Simulation summary

1. CaTi2O9P2 (Pnma, no. 62): r²SCAN+U NN P–O separation 1.50 angstrom, NN Ti–O separation 1.89 angstrom, NN Ca–O separation 2.36 angstrom
2. quadruple perovskite Mn4Cu3LaO12: r²SCAN+U NN Mn–O separation 1.93 angstrom, NN Cu–O separation 1.97 angstrom, NN La–O separation 2.58 angstrom
3. C10H9FN2O4 (P-1, no. 2): r²SCAN+rVV10 NN C–H separation 1.08 angstrom, NN C–O separation 1.22 angstrom, NN O–N separation 1.23 angstrom, NN C–F separation 1.34 angstrom, shortest C–C distance 1.38 angstrom, NN C–N separation 1.38 angstrom
4. AuHfSi (C2/m, no. 12): r2SCAN meta-GGA shortest Si–Si distance 2.35 angstrom, NN Au–Si separation 2.51 angstrom, NN Hf–Si separation 2.76 angstrom
5. MnMg2I6 (P-31m, no. 162): r²SCAN+U+rVV10 NN Mg–I separation 2.92 angstrom, NN Mn–I separation 2.92 angstrom
6. CaB5O8(OH)·H2O (P21/c, no. 14): r²SCAN+rVV10 NN H–O separation 0.96 angstrom, NN B–O separation 1.34 angstrom, NN Ca–O separation 2.36 angstrom
7. GaMgCa2N (P4/mmm, no. 123): r2SCAN meta-GGA NN Mg–N separation 2.09 angstrom, NN Ca–N separation 2.47 angstrom, NN Ca–Ga separation 3.23 angstrom
8. Ni3Y2 (Cmce, no. 64): r2SCAN meta-GGA shortest Ni–Ni distance 2.42 angstrom, NN Y–Ni separation 2.82 angstrom